DFT results

NbOI2-type monolayer NbOClI oriented with Cl above and I below, relaxed from a polar start
functional: PBEsol
remark: the same calculation in r2SCAN+rVV10 missed its lab check
polar displacement of the metals along the metal-oxygen chain axis: 0.084 Å